Computed values

C13H11Br2NO in P-1 by r2SCAN+rVV10 → ⟨q_Bader⟩(C) 0.08 e, ⟨q_Bader⟩(H) 0.21 e, ⟨q_Bader⟩(O) -1.24 e, ⟨q_Bader⟩(N) -1.37 e, ⟨q_Bader⟩(Br) -0.39 e
tetragonal Cu6PtNi in P4/mmm, #123 by r2SCAN → C_abs/V of a small sphere in water (400–700 nm) 19 μm²/μm³, C_abs/V of a small sphere in water (700–1350 nm) 4.2 μm²/μm³
high-temperature clinoenstatite (MgSiO3) in C2/c, #15 by r2SCAN → shear modulus G 68.1 GPa, elastic modulus (E) 172 GPa, negative ratio of transverse to axial strain 0.26, density 3.10 g/cm^3, bulk modulus B 118 GPa, A_U 0.39 [experimental value: bulk modulus = 104 GPa (clinoenstatite HP-C2/c, high-pressure phase); MgSiO3 (enstatite, Pbca): Poisson's ratio = 0.22, density = 3.2 g/cm³ (approximate value); MgSiO3 (perovskite): shear modulus = 177 GPa (single crystal, aggregate average, Brillouin spectroscopy); MgSiO3 (phase not stated): Young's modulus = 90 GPa (ceramic)]
tetragonal PuK4F10 in I4/m, #87 by r2SCAN → cell volume per atom 17 A^3/atom